Simulation summary

## PbSi3CGe3 (R3m)
r²SCAN+SOC results
DOS near EF (about ±0.2 eV): 0.034 states/eV per atom

## BiTa2K3O9 (P-3m1), +0.75% biaxial strain in the (0001) plane
MACE-MPA-0 (machine-learned potential) results
lowest zone-center optical phonon frequency (negative if imaginary): 111.8 1/cm

## ZrP2O6F2 (P-3m1), +2% biaxial strain in the (0001) plane
HSE06+D3(BJ) results
theoretical band gap: 5.83 eV

## KCuSe (P-6m2)
r²SCAN results
theoretical band gap: 0.52 eV

## LuRb3Br6 (R-3)
DSH results
theoretical band gap: 7.60 eV

## KNaSe (P4/nmm)
rMS-RPBEl results
conduction-band effective mass: 0.29 m0

## Ir2WV (Cmmm)
HSE06 results
bulk modulus K: 343 GPa

## scandium oxysulphide (Sc2O2S) (P63/mmc)
HSE06+BSE results
refractive index at λ = 589 nm from the Bethe–Salpeter equation: 2.508